Computed values

formula	space group	method	result
film of cubic ZrCoBi (100) on cubic Si (100), fit 2	-	r2SCAN+rVV10	separation work 2.39 J/m²; minimum distance across the interface d_min 2.11 angstrom; interfacial dipole -1.08 eV
Zr3Ga5	Cmcm	r2SCAN meta-GGA	bulk modulus B 120 GPa
tetragonal BaSe3 (100) on an InSe (0001) [P-6m2] substrate	-	r2SCAN+rVV10 with HSE06 band edges	valence band step from InSe to BaSe3 -0.113 eV; conduction band step from InSe to BaSe3 0.643 eV
I23 Bi12SiO20(110) on P42/n Ag4SiO4(111)	-	r2SCAN+rVV10	separation work 0.805 J/m²; minimum distance across the interface d_min 2.35 angstrom; interfacial dipole -0.898 eV